Computed values

Within r2SCAN on r2SCAN+rVV10 geometries, a C atom (bonded to H and 2 C; one of 2 alike) of intact adsorbed MgCp2 on pristine NiSi(010) in the Pnma setting with b as the smallest lattice parameter (coverage = 0.89/nm2) (remark: the thin slab distorts; the surface is metastable, as it has a lower form; partly dissociated, with a bond stretched by over 18%; at best metastable, as a reacted form is lower) is found to have a Bader charge on C in the ground state of -0.16 e, a Bader charge of C with the core hole (hole charge included) of -1.29 e, a ΔN_Bader of the adsorbate (core-hole state minus ground state, overestimates charge transfer) of 0.71 and a range (max − min) of C 1s shifts over like atoms in the initial-state approximation of 0.11 eV. Cleavage through a sheet of interstitial C in the (0001) plane of Ru [P63/mmc] (3.95 C per nm² or 1 per 4 primitive cells of the plane, neutral cell, cut between atomic planes 2.13 Å apart, with C in the crystal before cleaving) was studied in r2SCAN, where its C Bader charge equals -0.87 e, its closest C-Ru contact equals 2.01 angstrom and its elongation along the sheet normal equals 0.15 angstrom. A C atom (bonded to H, O and 2 C) of gaseous isopropoxodimethylindium (InMe2(OiPr)) (in the isolated-molecule limit) was studied in r2SCAN on r2SCAN+rVV10 geometries, where its Bader charge on C in the ground state equals 0.61 e and its Bader charge of C with the core hole (hole charge included) equals -0.53 e. Within r2SCAN on r2SCAN+rVV10 geometries, a C atom (bonded to 3 H and C) of intact adsorbed EtSH on bare TiN(100) (coverage 0.86 per nm²) is found to have a Bader charge on C in the ground state of 0.03 e. A C atom (in C7H11HfO2; bonded to 3 H and C) of the adsorbed product of the step O-Hf(MeCp)2(OMe)* + H2O → O-Hf(MeCp)(OH)(OMe)* + MeCpH (earlier: Hf(MeCp)2Me(OMe) binds at O-H and loses Me as CH4) on α-cristobalite SiO2(101) surface with 4.9 single silanol groups per nm² (coverage = 0.61/nm2) was studied in r2SCAN on r2SCAN+rVV10 geometries (remark: the product may have lower forms), where its Bader charge on C in the ground state equals 0.02 e, its Bader charge of C with the core hole (hole charge included) equals -1.12 e and its ΔN_Bader of the adsorbate (core-hole state minus ground state, overestimates charge transfer) equals 0.04. Within r2SCAN on r2SCAN+rVV10 geometries, a C atom (bonded to O and 3 C) of gaseous 1-dimethylamino-2-methyl-2-propanol (Hdmamp) (in the isolated-molecule limit) is found to have a Bader charge on C in the ground state of 0.57 e and a Bader charge of C with the core hole (hole charge included) of -0.56 e. A C atom (in CH3; bonded to 3 H, and to 3 Mo of the surface) of reacted InMe3 (split into CH3In (on Mo) and 2 × CH3 (on Mo)) on 0.5 ML O(3-fold hollow)/Mo(110)-(2×1) (coverage = 0.89/nm2) was studied in r2SCAN on r2SCAN+rVV10 geometries (remark: other products may be lower), where its Bader charge on C in the ground state equals -0.50 e, its Bader charge of C with the core hole (hole charge included) equals -1.25 e and its ΔN_Bader of the adsorbate (core-hole state minus ground state, overestimates charge transfer) equals 0.66. C on N's site next to a vacancy of N in beta-Si3N4 [P63/m] (charge 0, on the N site with 3 Si at 1.73 Å and the N site with 3 Si at 1.73 to 1.74 Å, atom: C with 3 Si at 1.68 to 1.77 Å, part of the defect) was studied in r2SCAN, where its ground-state Bader charge of C equals -2.70 e. Within r2SCAN on r2SCAN+rVV10 geometries, a C atom (bonded to 3 H and C; C-C 1.53 Å; one of 3 alike) of intact adsorbed SiH3(NiPr2) on bare amorphous InGaZnO4 (coverage 0.86 per nm²) (remark: one small patch, and a learned potential made the glass; partly dissociated, with a bond stretched by over 18%; at best metastable, as a reacted form is lower; a bond of the surface opens) is found to have a Bader charge on C in the ground state of 0.04 e, a Bader charge of C with the core hole (hole charge included) of -1.10 e, a ΔN_Bader of the adsorbate (core-hole state minus ground state, overestimates charge transfer) of 0.16 and a range (max − min) of C 1s shifts over like atoms in the initial-state approximation of 0.26 eV. Within r2SCAN on r2SCAN+rVV10 geometries, a C atom (bonded to H and 2 C; the 2nd highest in binding energy of 3 such) of gaseous ethylbenzene (PhEt) (isolated molecule) is found to have a Bader charge on C in the ground state of -0.02 e and a Bader charge of C with the core hole (hole charge included) of -1.25 e. Within r2SCAN on r2SCAN+rVV10 geometries, a C atom (bonded to 3 H and N; one of 6 alike) of intact adsorbed HfCp(NMe2)3 on bare CoSi2(111), ending in a Si-Co-Si trilayer (coverage 0.91 per nm²) is found to have a Bader charge on C in the ground state of 0.27 e, a Bader charge of C with the core hole (hole charge included) of -0.83 e, a ΔN_Bader of the adsorbate (core-hole state minus ground state, overestimates charge transfer) of 0.55 and a range (max − min) of C 1s shifts over like atoms in the initial-state approximation of 0.11 eV. A C atom (bonded to 3 H and N; one of 6 alike) of intact adsorbed HfCp(NMe2)3 on clean, distorted cubic TaN(100) surface (coverage = 0.65/nm2) was studied in r2SCAN on r2SCAN+rVV10 geometries (remark: the thin slab distorts; the surface is metastable, as it has a lower form; a bond of the surface opens), where its Bader charge on C in the ground state equals 0.32 e, its Bader charge of C with the core hole (hole charge included) equals -0.81 e, its ΔN_Bader of the adsorbate (core-hole state minus ground state, overestimates charge transfer) equals 0.52 and its range (max − min) of C 1s shifts over like atoms in the initial-state approximation equals 0.43 eV. Within r2SCAN on r2SCAN+rVV10 geometries, a C atom (bonded to 3 H and C) of intact adsorbed BuSH on bare Cu(111) (coverage 1.14 per nm²) is found to have a Bader charge on C in the ground state of 0.07 e. Within r2SCAN, the point defect B_i in 4H-silicon carbide (4H polytype, charge state +3) is found to have an avg. Bader charge (4 C sites, 1.7 Å from defect center) of -2.74 e, an avg. Bader charge (6 Si sites, 2.3 Å from defect center) of 2.75 e and an avg. Bader charge (5 C sites, 3.6 Å from defect center) of -2.73 e. A C atom (in C9H24HfN3; bonded to 2 H, N and C; one of 3 alike) of the adsorbed product of the step O-H* + Hf(NEtMe)4 → O-Hf(NEtMe)3* + HNEtMe on In2O3(111) (bixbyite, hydroxylated, bridging OH: 3.4 nm⁻²) (coverage = 0.56/nm2) was studied in r2SCAN on r2SCAN+rVV10 geometries (remark: the product may have lower forms), where its Bader charge on C in the ground state equals 0.34 e, its Bader charge of C with the core hole (hole charge included) equals -0.75 e, its ΔN_Bader of the adsorbate (core-hole state minus ground state, overestimates charge transfer) equals 0.18 and its range (max − min) of C 1s shifts over like atoms in the initial-state approximation equals 0.40 eV. Within r2SCAN on r2SCAN+rVV10 geometries, a C atom (in C2H3O2, which has no bond to the surface; bonded to 2 O and C) of reacted acetic acid (split into C2H3O2 (with no bond to the surface) and H (on N)) on AlN(0001), with NH2 on three in four of the top Al atoms and NH3 on the rest (coverage 1.00 per nm²) (remark: the slab has an unscreened polarization field; other products may be lower) is found to have a Bader charge on C in the ground state of 1.67 e, a Bader charge of C with the core hole (hole charge included) of 0.47 e and a ΔN_Bader of the adsorbate (core-hole state minus ground state, overestimates charge transfer) of 0.13. Within r2SCAN on r2SCAN+rVV10 geometries, a C atom (in C7H9Ru; bonded to H, 2 C and Ru; one of 4 alike) of the adsorbed product of the step O-H* + Ru(EtCp)(dmpd) → O-Ru(EtCp)* + Hdmpd (dmpd = 2,4-dimethylpentadienyl) on hydroxylated monoclinic HfO2(-111) surface (2.3 terminal OH/nm², 2.3 bridging OH/nm²) (coverage = 0.76/nm2) (remark: the product may have lower forms) is found to have a Bader charge on C in the ground state of -0.17 e, a Bader charge of C with the core hole (hole charge included) of -1.21 e, a ΔN_Bader of the adsorbate (core-hole state minus ground state, overestimates charge transfer) of 0.29 and a range (max − min) of C 1s shifts over like atoms in the initial-state approximation of 0.21 eV. Within r2SCAN on r2SCAN+rVV10 geometries, a C atom (bonded to 2 H, N and C; one of 2 alike) of intact adsorbed SiH3(NEt2) on clean NiAl(110) (coverage = 1.08/nm2) is found to have a Bader charge on C in the ground state of 0.33 e. Within r2SCAN, C trapped at a vacancy of Si in TiSi2 [Fddd] (C next to 3 Si and 1 Ti) is found to have a C Bader charge of -2.45 e and a volume of the C atom's Bader basin of 15.6 Å³. Within r2SCAN on r2SCAN+rVV10 geometries, a C atom (bonded to O and 2 C, and to Si of the surface) of intact adsorbed hexafluoroacetylacetone (enol) on bare Si(100), with buckled dimers (p(2×2)) (coverage 0.85 per nm²) is found to have a Bader charge on C in the ground state of 0.02 e, a Bader charge of C with the core hole (hole charge included) of -0.74 e and a ΔN_Bader of the adsorbate (core-hole state minus ground state, overestimates charge transfer) of 0.30. Within r2SCAN on r2SCAN+rVV10 geometries, a C atom (in C4O4W; bonded to O and W; one of 3 alike) of reacted W(CO)6 (split into C4O4W (on Al and Ru) and 2 × CO (on Ru)) on clean RuAl(110) (coverage = 1.00/nm2) (remark: other products may be lower) is found to have a Bader charge on C in the ground state of 0.56 e, a Bader charge of C with the core hole (hole charge included) of -0.09 e and a ΔN_Bader of the adsorbate (core-hole state minus ground state, overestimates charge transfer) of 0.87. A C atom (in C3H5O; bonded to O and C, and to O of the surface) of reacted EtCOOH (split into C3H5O (on Ir and O) and OH (on Ir)) on Ir(111), with a quarter layer of O in fcc hollows (2×2) (coverage 0.98 per nm²) was studied in r2SCAN on r2SCAN+rVV10 geometries (remark: other products may be lower), where its Bader charge on C in the ground state equals 1.60 e, its Bader charge of C with the core hole (hole charge included) equals 0.42 e and its ΔN_Bader of the adsorbate (core-hole state minus ground state, overestimates charge transfer) equals 1.30. Within r2SCAN on r2SCAN+rVV10 geometries, a C atom (in C2H6N; bonded to 3 H and N; one of 2 alike) of the adsorbed product of the step Hf(NMe2)4 → Hf(NMe2)3* + NMe2* on clean W(110) (coverage = 0.88/nm2) (remark: the product may have lower forms) is found to have a Bader charge on C in the ground state of 0.37 e, a Bader charge of C with the core hole (hole charge included) of -0.79 e, a ΔN_Bader of the adsorbate (core-hole state minus ground state, overestimates charge transfer) of 0.59 and a range (max − min) of C 1s shifts over like atoms in the initial-state approximation of 0.20 eV. Within r2SCAN on r2SCAN+rVV10 geometries, a C atom (bonded to 3 H and C; one of 6 alike) of gaseous tris(acetylacetonato)cobalt (Co(acac)3) (in the isolated-molecule limit) is found to have a Bader charge on C in the ground state of 0.01 e and a Bader charge of C with the core hole (hole charge included) of -1.11 e.